Calculated properties

Crystal & Symmetry & System & Theory & Remark & Engineering shear strain at peak shear stress [%] \\
\hline
diplatinum silicide & I4/mmm, tetragonal & pure shear stress on the (010) plane in the [100] direction & GGA-PBEsol & not checked against measurements; the crystal gives way abruptly & 3.9 \\
CoSi2 & Fm-3m & fluorite-type structure, in shear on (110) along [001], other stresses relaxed & RPBE & not checked against measurements; in r2SCAN an instability sets in before the peak & 33.6 \\
disilicon dinitride oxide & Cmc2$_1$, orthorhombic & sinoite structure (c < b < a), shear system (001)[010], all other stresses zero & GGA-PBEsol & not checked against measurements & 21 \\
titanium dioxide & P4$_2$/mnm, tetragonal & rutile-type structure, shear on (001) along [010], other stresses relaxed & RPBE & not checked against measurements; in r2SCAN an instability sets in before the peak & 31.5 \\